DFT (r2SCAN) predicts that N on Si's site near the interface of pseudomorphic Si0.75Ge0.25 on Si(001) (0.3 Å into the Si from interface 1) (remark: one site in one model; shallow levels aren't counted) has a stable charge with the Fermi level at the VBM of Si0.75Ge0.25 of 0.00 e and a stable charge with the Fermi level at the CBM of Si0.75Ge0.25 of -1 e.